First-principles data

- an adlayer of CO on Rh(100), 1.16 nm² cell: r²SCAN+rVV10//rev-vdW-DF2 (remark: a forced packing, past saturation; lies above a mixture of thinner and denser layers in rev-vdW-DF2) mean adsorption energy per adsorbate at 14.6 per nm² (negative values mean binding) -1.78 eV